DFT results

With r2SCAN, we obtain for Al diffusion via vacancies in Ta<sub>4</sub>N<sub>3</sub> (#139) (alloy with ordered site occupancy, diffusing atom at a Ta lattice site, forming a pair with a missing Ta atom) a Bader charge of Al (at the transition state) of 2.32 e, a magnetic moment of Al (at the transition state) of 0.0 μB, a relaxation volume (at the transition state) of -6.0 Å³ and a shortest Al-N distance (at the transition state) of 2.03 Å.